Simulation summary

We ran HSE06-D3(BJ)//r²SCAN+rVV10 on the etch step (*O)SiF3 + COF2(g) → *OCOF + SiF4(g) (COF2 breaking the last Si-O back bond; once the site has reacted with 2 HF) on amorphous SiO2 surface bearing 4.1 OH per square nanometer (Si site, reactant r(Si-F) = 1.56, 1.57, 1.57 Å and r(Si-O) = 1.60 Å, rupture of the 1.60 Å bond, A_cell = 1.45 nm²) (remark: one patch of a glass that a learned potential made; one site of one small amorphous model; the surface is metastable, as it has a lower form) and found that its theoretical gap of the thin slab with its surface states (before the step) is 7.53 eV, its highest occupied level of the slab (before the step, relative to vacuum) is -9.13 eV, its lowest unoccupied level of the slab (before the step, relative to vacuum) is -1.60 eV, its theoretical gap of the thin slab with its surface states (at the transition state) is 7.36 eV, its theoretical gap of the thin slab with its surface states (after the step, with any gaseous product gone) is 7.37 eV and its highest occupied level of the slab (after the step, with any gaseous product gone, relative to vacuum) is -8.88 eV.
When the etch step (*Si)GeBr3 + HF(g) + H2O(g) → *SiH + GeBr3F(g) + H2O(g) (HF breaking the last Ge-Si back bond, with H2O as the proton's relay) on Si(111) with a single hydrogen atom chemisorbed on each first-layer silicon atom (1.15 nm² slab model) is calculated with HSE06-D3(BJ)//r²SCAN+rVV10 (remark: its k-points omit Γ, so the gap may be too wide), the theoretical gap of the thin slab with its surface states (before the step) is 1.85 eV, the highest occupied level of the slab (before the step, relative to vacuum) is -5.91 eV, the lowest unoccupied level of the slab (before the step, relative to vacuum) is -4.06 eV, the theoretical gap of the thin slab with its surface states (at the transition state) is 1.27 eV, the theoretical gap of the thin slab with its surface states (after the step, with any gaseous product gone) is 1.85 eV and the highest occupied level of the slab (after the step, with any gaseous product gone, relative to vacuum) is -5.27 eV.